{"formula": "tetragonal GaAlSb2", "sg": "P-4m2", "case": "Mg in an interstitial position, chemically ordered alloy", "xc": "DD-RSH-CAM", "nearest-neighbour distance d_NN of Mg (neighbour: Ga), charge +2 [Å]": 2.79}